DFT results

intermetallic Ru$_2$PtNiAl$_4$ in P4mm, #99
functional: optB88-vdW
formation enthalpy: -0.76 eV/atom

Hf$_3$CrSe$_8$ (hafnium chromium selenide) in P$\bar{3}$m1, #164
functional: TM
remark: doubtful: it includes the strain energy of another functional's geometry
formation enthalpy: -1.13 eV/atom

CsRb$_3$Gd$_4$Te$_8$ (cesium rubidium gadolinium telluride) in R$\bar{3}$m, #166
functional: r²SCAN
formation enthalpy: -1.64 eV/atom

Ti4Ag3Au5 in I4mm, I4mm order with 60% unlike pairs
functional: GGA-PBEsol
formation enthalpy: -0.21 eV/atom

Ti2PtNi in P21/m
functional: PET-OMat-S (machine-learned potential)
formation enthalpy: -0.67 eV/atom

InB$_3$P$_4$ in P$\bar{4}$m2, #115
functional: r²SCAN
formation enthalpy: -0.18 eV/atom

TaTi$_3$P$_2$ (tantalum titanium phosphide) in I4mm, #107
functional: MS-PBEl
formation enthalpy: -0.92 eV/atom

Y$_6$Sb$_5$S in C2/m, #12
functional: r2SCAN-L
remark: doubtful: it includes the strain energy of another functional's geometry
formation enthalpy: -1.45 eV/atom

C$_{14}$Cl$_8$S$_2$ in P2$_1$/c, #14
functional: SevenNet-l3i5+D3(BJ) (machine-learned potential)
formation enthalpy: -0.06 eV/atom

LaTlSe$_2$ (lanthanum thallium selenide) in R$\bar{3}$m, #166
functional: PET-OMat-S (machine-learned potential)
formation enthalpy: -1.46 eV/atom

Cd$_3$Zn$_3$Se$_5$Te in P3m1, #156
functional: SCAN
formation enthalpy: -0.67 eV/atom

intermetallic Ca$_3$Y in Cmmm, #65
functional: TPSS
remark: doubtful: it includes the strain energy of another functional's geometry
formation enthalpy: 0.10 eV/atom